Simulation summary

Compound; Space group; System; Functional; Remark; Result
SiH3(NMe2) adsorbed on bare AlN(10-10); -; intact molecule, surface coverage 1.08 nm^-2; HSE06-D3//r2SCAN+rVV10; "not checked against measurements; at best metastable, as a reacted form is lower in r2SCAN+rVV10"; adsorption energy (negative if bound) -2.36 eV
(-111)-oriented monoclinic HfO2 after surface hydroxylation (2.3 × 10¹⁴ terminal and 2.3 × 10¹⁴ bridging OH groups/cm²); -; "O atom (bonded to H and C, and to Hf of the surface; donating an H bond to O) of intact adsorbed BuOH, coverage = 0.76/nm2"; r2SCAN ΔSCF on r2SCAN+rVV10 geometries; not checked against measurements; "core-level O 1s binding-energy shift (relative to O bonded to H and C in gaseous BuOH) -0.71 eV; initial-state part of the O 1s shift (relative to O bonded to H and C in gaseous BuOH) 1.16 eV; final-state (screening) part of the O 1s shift (relative to O bonded to H and C in gaseous BuOH) -1.87 eV"
one Mn atom on free-standing pristine graphene, at 4% biaxial tension; -; -; rev-vdW-DF2 on r2SCAN+rVV10 geometries; "not checked against measurements; assumes that the spin changes freely"; cross-layer diffusion barrier starting at the landing site 5.13 eV
isolated GaN(11-20) slab of 16 cation planes built from the P6_3mc wurtzite phase; -; pristine surface; r2SCAN+rVV10; "not checked against measurements; the k-mesh can miss a band edge"; "mean IE of the two faces 6.10 eV; mean electron affinity of the two faces 3.89 eV; calculated energy band gap (counting any surface states) 2.2 eV"
CH3CHOH* → CH2CHOH* + H* on Co(0001); -; -; r2SCAN+rVV10//rev-vdW-DF2; not checked against measurements; ΔE_r (each adsorbed species calculated separately) -0.37 eV
neutral In atom interacting with a neutral Tl atom in vacuum; -; lowest electronic state found, head-on collision, vs. center-of-mass energy; scalar-relativistic ωB97M-V; not checked against measurements; "r_min(E = 300 eV) 1.028 Å; r_min(E = 1000 eV) 0.768 Å; r_min(E = 3000 eV) 0.565 Å"
SiO2 on the polar faces of 4H-SiC; -; "C atom (bonded to 4 Si at 1.85 to 1.90 Å; 3.4 Å from the defect's centre; 0.7 Å into the 4H-SiC from the interface at the C face (000-1) of 4H-SiC) at interstitial H (charge -1; 1.7 Å into the amorphous SiO2 from the interface at the C face (000-1) of 4H-SiC) in a stack"; HSE06 ΔSCF; "atoms' shifts narrowly missed their lab check; one small model of the interface; atoms move off their sites"; ΔE_B(C 1s) relative to the mean E_B inside the 4H-SiC without the defect -0.47 eV
β-Ga2O3; C2/m; C on O's site next to N on O's site, charge 0, spin 1/2, on the O site with 3 Ga at a mean 1.87 Å and the O site with 3 Ga at a mean 1.87 Å, about Cs symmetry, nucleus: Ga with 4 O at 1.84 to 1.87 Å, 4.75 Å from the atom with the most spin, mean of 2 alike; PBEsol on HSE06 geometries; this charge is never the stable one; "⁶⁹Ga quadrupole coupling constant 15.1 MHz; ∫(ρ↑ − ρ↓) dV over the atom's Voronoi cell 0.003 electrons"
neutral Ne atom interacting with a neutral Mn atom in vacuum; -; lowest state found, positive when the dipole vector (− to +) points toward Mn; scalar-relativistic r2SCAN; -; "dipole moment μ at an interatomic distance of 0.4 Å 1.91 D; dipole moment μ at an interatomic distance of 0.45 Å 2.04 D; dipole moment μ at an interatomic distance of 0.5 Å 1.57 D; dipole moment μ at an interatomic distance of 0.6 Å 0.43 D; dipole moment μ at an interatomic distance of 0.7 Å -0.71 D; dipole moment μ at an interatomic distance of 0.8 Å -1.69 D"
gaseous GeMeCl; -; name: chloro(methyl)germanium; B2GP-PLYP-D3(BJ)//ωB97X-D3(BJ); not checked against measurements; "vertical IP 9.09 eV; ionization energy (adiabatic) 8.74 eV; vertical electron affinity EA_v 0.79 eV; electron affinity (adiabatic) 0.98 eV; vertical photodetachment energy of the anion 1.12 eV"
reaction of HF with GeH3–SnH3 (model compound for GeSn) that cleaves the Ge–Sn linkage in aqueous solution; -; direct mechanism with no adduct intermediate, 3 additional explicit waters, etchant concentration 1 mol/L; r2SCAN-D4/SMD//B3LYP-D4; this method missed its lab check; "ΔG_RC relative to isolated reactants (T = 25 °C) 29.8 kJ mol⁻¹; Gibbs energy of the first transition state relative to the separated reactants (Ge-F forms, Ge-Sn breaks and 2 H transfers, 25 °C) 132.8 kJ/mol; G(intermediate) − G(separated reactants) at 25 °C (bond broken, new group on the center) 116.4 kJ mol⁻¹; relative Gibbs energy of TS2 (2 H transfers, 25 °C, separated reactants = 0) 132.5 kJ mol⁻¹; G_rel of the product complex (25 °C, reference: infinitely separated reactants) 51.6 kJ mol⁻¹"
Cu(C3H3N2)2⁻ (aq); -; "linear, singlet, ligand bound by 2 ring N; ligand, in any protonation state: imidazole"; ωB97M-V/SMD//B3LYP-D4 with no outer waters; -; "HOMO energy -8.216 eV; lowest unoccupied molecular orbital (LUMO) energy (state may be diffuse) 1.099 eV; solvation free energy (continuum model) -199.8 kJ mol⁻¹; molecular dipole moment referenced to the center of mass 2.13 D"
fluorinated α-Al2O3(0001), θ(F) = 10.2 nm⁻²; -; ligand transfer F* + TiCl4 → Cl* + TiFCl3, which hands Cl to a top Al atom (originally bonded to 2 O and 2 F), in-plane supercell area: 1.37 nm2; HSE06-D3(BJ)//r2SCAN+rVV10; "not checked against measurements; the starting site has a lower form"; "adsorption energy before reaction (negative if bound) -0.92 eV; ΔE_r from isolated reactants to desorbed products -0.06 eV; energy of reaction from the isolated reactants to the adsorbed products, without desorption -1.05 eV; desorption energy of the gaseous reaction product 0.99 eV"
5-layer stack of BN in Ab Ca Ab Bc Cb stacking; -; registry given bottom first, anions in caps; DFT-LDA; "not checked against measurements; the LDA lacks long-range dispersion"; interlayer binding energy per unit area per interface 10.21 meV Å⁻²
reaction Mo(C6H6)2* + O* → Mo(C6H6)* + cyclo[CH(O)CHCHCHCHCH]* on Mo(110) precovered with 9.1 O per nm²; -; periodic surface cell of 1.75 square nanometres; harmonic transition-state theory on r2SCAN+rVV10//rev-vdW-DF2; "the same calculation in rev-vdW-DF2 missed its lab check on clean surfaces' barriers; the barrier may be far too high, as the path may not begin at the reactant's lowest pose; a lower path, on which other bonds change too, may exist; DFT didn't follow the whole path; may be too fast, as any rise to the separated fragments isn't counted"; "log10 of the forward rate constant in s⁻¹ at 200 °C, per site at unit coverages -5.4; log10 of the forward rate constant in s⁻¹ at 300 °C, per site at unit coverages -2.3; log10 of the forward rate constant in s⁻¹ at 400 °C, per site at unit coverages 0.0"
CuAl2; I4/mcm, #140; Ni solute, chemical-potential range limited by precipitation of the pure elements or by vacancies forming spontaneously, without other compounds as competing phases; optB86b-vdW on r2SCAN geometries; the same calculation in r2SCAN missed its lab check; "Q (V_Al mechanism, equilibrium, Cu-rich, from the most stable site) 2.74 eV; equilibrium activation energy Q for diffusion via Al vacancies in the Al-rich limit, measured from its lowest-energy site 3.70 eV"
MoSi2(112) surface reaction MoO2Cl2* → MoOCl2* + O* (tetragonal structure, Si-terminated slab, 7.3 at./nm² of preadsorbed O); -; periodic surface cell of 1.24 square nanometres; harmonic transition-state theory on rev-vdW-DF2; "this method missed its lab check on clean surfaces' barriers; the surface itself rearranges; an adsorbed state may be short-lived; it may split as it lands; the layer has a lower arrangement that the search missed; may include a further rebuilding of the surface; only an estimate, as no saddle converged; may be too fast, as any rise to the separated fragments isn't counted"; "200 °C forward rate constant, log10(k/s⁻¹) 10.1; 300 °C forward rate constant, log10(k/s⁻¹) 10.6; 400 °C forward rate constant, log10(k/s⁻¹) 10.9"
a-SiO2 (4.1 OH/nm²); -; "reaction O-H* + Ru(EtCp)2 → O-Ru(EtCp)* + EtCpH (Ru(EtCp)2 = bis(ethylcyclopentadienyl)ruthenium) at a full inhibitor layer of butanoic acid (bound by nPrCOOH + OH* → C4H7O2* + H2O; 3.4 per nm²), 10 Pa gas pressure, 1.45 nm² cell"; transition-state theory on rev-vdW-DF2//r2SCAN+rVV10; "not checked against measurements; a higher saddle may lie on the way; one patch of a glass that a learned potential made; the slab has a lower form; with estimated vibrations"; "Arrhenius activation energy at 250 °C, relative to the adsorbed state 4.18 eV; log10[k(250 °C)/s⁻¹] for the adsorbed precursor state reacting -29.2; log10 k_r (reverse reaction, k_r in s⁻¹) at 250 °C -0.5; log10 of the reactive uptake coefficient at 250 °C -40.8"
4H-SiC; P63mc; N on C's site next to interstitial F, 4H polytype, charge 0, on the C site with 4 Si at 1.89 Å, atom: N with 4 Si at 1.82 to 2.02 Å and 1 F at 2.21 Å, part of the defect; r²SCAN; -; ground-state partial charge on nitrogen from Bader analysis -2.26 e
bare W(100); -; one impact of a neutral 15 eV He atom, incident along the normal, on a line that passes 0.93 Å from W at the top and 1.44 Å from W 1.5 Å below the top, slab at 0 K, depths below the host's highest atom, negative above it; r2SCAN molecular dynamics; one trajectory, not a mean; "E_kin,proj(t = 16.4 fs) 10.98 eV; E_kin,proj(t = 19.4 fs) 7.91 eV; E_kin,proj(t = 32.8 fs) 7.18 eV; E_kin,proj(t = 40.3 fs) 3.16 eV; E_kin,proj(t = 49.6 fs) 11.91 eV; E_kin,proj(t = 60.2 fs) 12.95 eV"
Pca2₁ HfO2 with 6.25% Y on cation sites, compensated by vacancies on 1.56% of O sites; -; mechanically free, single SQS configuration Hf30Y2O63, uniform polarization flip, spacer layers turn polar and polar layers turn into spacers; GGA-PBEsol; "the same calculation in r2SCAN+rVV10 missed its lab check; another path to the same state is lower; real films switch at far lower fields"; "forward-switching intrinsic E_c, from the steepest gradient of the energy–polarization path 16.6 MV/cm; intrinsic switching field from the maximum slope of the energy path, backward 14.1 MV/cm"
NiAl; Pm-3m; in shear on (110) along [001], other stresses relaxed; r²SCAN; "not checked against measurements; approximate; only a few wavevectors were tested"; "true stress at the onset of the first instability (soft phonon mode) 17.8 GPa; engineering shear strain at which the crystal first becomes unstable 18.7 %"
third intermediate in the aqueous cleavage of the Hf-O bond of Hf(OH)2F-OHf(OH)3 (a cluster model of HfO2) by H2O2 (keeping its O-O bond); -; "3 further explicit waters, etchant at 1 mol/L, a path on which the metal first binds the new group; at this point: with the bond whole and a new group other than water on the metal"; B3LYP-D4/C-PCM; -; d(Hf–O) for the bond to the leaving group 2.350 Å
the gas-phase reaction Mg(NHMe)2 → MgH(NHMe) + HN=CH2; -; -; PBE0-D3(BJ); not checked against measurements; "reaction enthalpy ΔH_r at T = 298 K 157.2 kJ mol⁻¹; reaction entropy change at 298 K, 1 bar 150 J/(mol K)"